DFT results

We ran TASK on V_As near the interface of Al2O3 with cation-terminated In0.5Ga0.5As(001) (4.9 Å below interface 1 on the In0.5Ga0.5As side, top Al2O3/cation-terminated In0.5Ga0.5As(001) interface) (remark: one site in one model; one charge is only metastable; the defect moves or rebonds away from this site; includes a wider rearrangement of the stack; the same calculation in HSE06 missed its lab check) and found that its (-2/-3) charge transition level above the VBM of In0.5Ga0.5As is 0.97 eV.